DFT-r2SCAN run on monoclinic TaWS5 (C2/c, No. 15), at 4.5 GPa finished: unit-cell edge length a = 9.927 Å, b-axis lattice constant = 7.276 Å, unit-cell edge length c = 8.583 Å, ρ_calc = 6.079 g/cm^3, average nearest-neighbour interatomic distance = 2.315 Å, shortest S–neighbor distance in the first coordination shell = 2.286 Å